First-principles data

According to HISS, AlY₂Si₂ (space group Immm, No. 71) (biaxial ε_∥ = -1%, (001) plane) has an average DOS within approximately ±0.2 eV of the Fermi level of 0.321 states/eV per atom, an E_strained − E_unstrained of 2.483 meV per atom and a half-trace of the in-plane stress tensor (compression negative) of -2.038 GPa.
According to AM05, Cd₂MgBeTe₃Se (space group Cm, No. 8) has a direction-averaged hole mass m_h (harmonic mean) of 0.317 m₀ and an E_mix (ref. BeMgCd₂Te₄ and BeMgCd₂Se₄, both P-42m) of 12.12 meV per atom.